Simulation summary

Compound, Symmetry, System, Functional, Remark, Result
PrCoGe3, I4mm, -, PBEsol+DMFT, 4f levels left out, theoretical band gap 0.00 eV
full-Heusler MnCo2Si, -, "calcium dopant on a manganese site, 1-in-8 replacement", DFT-r2SCAN, -, lattice constant a 5.630 Å; mean distance from the doped site to its 8 nearest neighbours 2.532 Å; change in volume per atom 2.482 %
Cs2SiH2F4, No. 12, "(010) slab, 11.8 Å thick film", WC, doubtful: it includes the strain energy of another functional's geometry, surface energy 0.31 J/m²
WAl5, P6322, "Ta substituting for W, 1 in 6", DFT-HSE06, -, density of states within about 0.4 eV of the Fermi level 0.137 states/eV per atom
ordered Ga0.6Al0.4P0.8Sb0.2, No. 8, "magnesium dopant on an aluminum site (next to 4 P), 1-in-6 replacement", DFT-r2SCAN, -, substitution energy 0.52 eV
Rh2Al2Ge, No. 164, -, PBEsol+DMFT, -, largest lasting moment of a d shell in the paramagnet 0.002 μB; largest instantaneous moment of a d shell 1.131 μB; mass enhancement of the quasiparticles 1.049
BiSO3F, No. 11, -, DFT-PBEsol, -, volume 17.4 Å³ per atom
Mn2CoGe, No. 123, "neutral nitrogen interstitial, 32 atoms per supercell", v2-sregTM, -, density of states within about 0.4 eV of the Fermi level 0.709 states/eV per atom; spin polarisation near the Fermi level -18.60 %; net spin moment of the cell 37.81 μB; largest spin moment on one atom 2.226 μB
CsAgTeS3, No. 14, "magnesium dopant on a silver site, 1-in-4 replacement", r2SCAN+rVV10, -, largest spin moment on one atom 0.078 μB
BiSbSe4, No. 2, -, r2SCAN+D3(BJ), -, mean electron effective mass 0.20 electron masses
TiP2O6F2, No. 164, -, rVV10, doubtful, hole mass (harmonic mean over directions) 1.970 m_e
Ca5Ag4Zn, P4/mmm, "(101) surface, 3.6 Å film", HSEsol, -, density of states within about 0.2 eV of the Fermi level 0.513 states/eV per atom